Crystal & Space group & System & Method & Remark & ΔE$_f$ [eV/atom] \\
\hline
tetragonal Ti$_2$Fe & I4/mmm, no. 139 & - & SCAN+rVV10 & doubtful: it includes the strain energy of another functional's geometry & -0.2 \\
monoclinic VWO$_5$ & Cm, no. 8 & - & DFT (PBEsol) & - & -2.3 \\
YSiGe & P-6m2 & P-6m2 order with 33% unlike pairs & DFT (r2SCAN) & - & -0.5 \\
rhombohedral Li$_3$MoO$_3$H$_3$ & R3, no. 146 & - & vdW-DF & - & -1.4 \\
K2InGaSb2 & Cm & - & DFT (LDA) & - & -0.4 \\
monoclinic Ag$_2$Cu$_3$CoSn$_2$ & Pm, no. 6 & - & DFT (r2SCAN) & - & 0.2 \\
monoclinic ordered W$_{0.25}$Mo$_{0.75}$P$_{1.5}$Sb$_{0.5}$ & Cm, no. 8 & - & OFR2 & doubtful: it includes the strain energy of another functional's geometry & -0.3 \\
monoclinic Co$_3$Ag$_2$Cu & C2/m, no. 12 & - & vdW-DF-cx & doubtful: it includes the strain energy of another functional's geometry & 0.3 \\
La2AlInO6 & R-3 & - & RPA@r²SCAN & - & -3.2 \\
Li2AlBSe4 & I-4 & - & DFT (PBEsol) & - & -0.8 \\
Ba2MnB2O6 & R-3m & - & OFR2 & not the ground state; doubtful: it includes the strain energy of another functional's geometry & -2.6 \\
LiCoC2O6 & R-3 & - & RPA@r²SCAN & - & -1.5 \\